First-principles data

Formula  Symmetry  System  Theory  Result
LaFe2C2  I4/mmm  -  r2SCAN meta-GGA  density of states within about 0.2 eV of the Fermi energy 0.648 states/eV per atom
In₂Se  P3̄m1, no. 164  -1.5% biaxial strain in the (11-20) plane, other dimensions held  DFT-LDA  density of states within about 0.2 eV of the Fermi energy 0.300 states/eV per atom; mean magnitude of the group velocity on the Fermi surface 9.129 10⁵ m/s; total energy per atom referenced to zero strain 3.845 meV atom⁻¹; average of the two in-plane principal stresses (tension taken as positive) -1.743 GPa
Al₄BNSb₄  R3m, no. 160  -  mBEEF  density of states within about 0.2 eV of the Fermi energy 0.101 states/eV per atom
ScPd2Mg2  P-3m1  -  revTPSS  density of states within about 0.2 eV of the Fermi energy 0.556 states/eV per atom